Calculated properties

| formula | symmetry | system | theory | remark | result |
|---|---|---|---|---|---|
| Sc2Te3 | R-3m | sheet, 2 layers | LDA | - | EA 5.12 eV |
| Mg2Sn | - | thin (111)-oriented layer, ~12 Å thick, outermost Mg replaced by Hg | PW91 | - | WF 4.17 eV |
| alpha-NaS | P-62m | - | HSE06 | - | calculated E_g^dir 2.836 eV |
| MgS | P6_3mc | Al substituting for Mg (Al_Mg) (site 4 of 4), 1/24 substitution | r2SCAN | - | a-axis length 4.006 angstrom; unit cell dimension c 25.97 angstrom; doped-site bond distance d_avg, averaged over the 4 nearest neighbours 2.306 angstrom; ΔV_atom/V_atom -0.606 % |
| rock-salt PbSe | Fm-3m | neutral Pb vacancy, 32-atom cell, Se-rich | MACE-MPA-0 (machine-learned potential) | - | E_f 0.73 eV |
| TaC | - | thin (001)-oriented layer, ~11 Å thick, outermost Ta replaced by Zr | BLYP | - | DOS within ~0.2 eV of E_F 0.338 states/eV per atom |
| NbSiC2 | Cm | - | MACE-MPA-0 (machine-learned potential) | - | bulk modulus 149 GPa |
| β1-Ni3Si (1 1 1) | - | 8.0 Å thick film | RPBE | doubtful: it includes the strain energy of another functional's geometry | surface energy γ 1.81 J m⁻² |
| MgHfO3 | I4/mcm | - | SevenNet-0 (machine-learned potential) | - | ω_max(Γ) of the simulation cell 901.6 1/cm |
| rock-salt RbI | Fm-3m | Se substituting for I, 1 in 16 | PBE | doubtful | highest spin moment of any atom 0.778 μB |
| ScCu2GaO4 | P-3m1 | Hg substituting for Ga, 1 in 4 | LDA | doubtful: it includes the strain energy of another functional's geometry | energy of substitution 4.79 eV |
| PdPt3 | Pm-3m | (111) surface, 6.9 Å film | PBEsol | - | WF 5.76 eV |